Simulation summary

CaPbSn2 (P2/m) / PBEsol (remark: doubtful) / density of states within about 0.4 eV of the Fermi level 0.456 states/eV per atom
hcp nickel(0001) slab (P6₃/mmc), 4.0 Å slab / LDA / work function 5.47 eV [experiment: Ni (Fm-3m): work function = 5.1 eV]
ordered YTa₀.₅Nb₀.₅O₄ (C2) / HSE06 / calculated widest gap near the Fermi level 5.219 eV / calculated gap between filled and empty levels 5.219 eV
CoCuAl₂ intermetallic (P4/mmm), (110) slab, 10.2 Å slab / PBE / mean distance to the nearest neighbour 2.471 Å / distance between the film's outermost nuclei 8.317 Å / shortest distance between two atoms 2.392 Å
TiAg₃ intermetallic (Pm-3m), (111) slab, 7.1 Å slab / LDA / calculated band gap 0.00 eV
Li₃Cd intermetallic (Fm-3m) / PBEsol / volume 17.8 Å³/atom
BiSbSe₂I₂ (Pmc2₁), 2D sheet, 1-layer / PBE+D3(BJ) / cleavage energy 0.59 J/m2
AlHfN₂F(11-20) slab (P-6m2), 10.0 Å slab / optB88-vdW / electron affinity 4.11 eV
ordered Sc₀.₅In₀.₅N (R3m) / PBEsol (remark: doubtful) / hole mass (harmonic mean over directions) 0.942 m_e
ordered Si₀.₅Sn₀.₅(11-20) slab (P3m1), 8.5 Å thick hydrogen-passivated film / LDA / electron affinity 3.67 eV
Zn₆S₅Se (P3m1), neutral zinc monovacancy (VZn) (site 4 of 6), supercell of 36 atoms / PBEsol / net spin moment of the cell 0.000 μB / largest spin moment on one atom 0.000 μB
ordered Hf₁.₅Zr₀.₅CN (Pm), neutral nitrogen monovacancy (VN) (next to 4 Hf and 2 Zr), supercell of 32 atoms / LDA / density of states within about 0.4 eV of the Fermi level 0.232 states/eV per atom
cesium scandium fluoride CsScF₄ (I-4m2), (100) slab, 16.2 Å slab / PBEsol / surface energy -0.07 J/m2
osmium iron nickel boride OsFe₂NiB₄ (Pm) / PBE / density of states within about 0.4 eV of the Fermi level 0.586 states/eV per atom / spin polarisation near the Fermi level -38.57 % / largest spin moment on one atom 1.444 μB / energy of mixing from OsFe3B4 and OsNi3B4 in the Pm structure -13.38 meV/atom
Ti₃SeS₂ (P-6m2), hafnium atom occupying a titanium lattice site (HfTi) (next to 3 S and 3 Se), 1 in every 12 substituted / SCAN / density of states within about 0.4 eV of the Fermi level 0.280 states/eV per atom
rock-salt HfC (Fm-3m), Nb substituting for Hf, 25% Nb / r²SCAN (remark: doubtful) / density of states within about 0.4 eV of the Fermi level 0.192 states/eV per atom